DFT results

HgSr [Pm-3m] was studied in r2SCAN meta-GGA, where its average Bader volume per Sr atom equals 21.4 Å3 and its average Bader volume per Hg atom equals 41.1 Å3.
GaCuMg [P-62m] was studied in r2SCAN meta-GGA, where its average Bader volume per Mg atom equals 5.8 Å3, its average Bader volume per Cu atom equals 19.6 Å3 and its average Bader volume per Ga atom equals 20.7 Å3.